AgBaSi₂P₃ [P2₁/m] by r2SCAN => mean bond length between the Ag site and its 3 nearest neighbours 2.503 angstrom